Computed values

crystal, space group, functional, bulk modulus K [GPa]
Sr3Ag4Sb4, Immm, r2SCAN+rVV10, 57
VSiAs, P4/nmm, r2SCAN, 158
Cr2IrB2, Pnnm, r2SCAN, 227
rhombohedral CsCeS2, R-3m, r2SCAN+rVV10, 42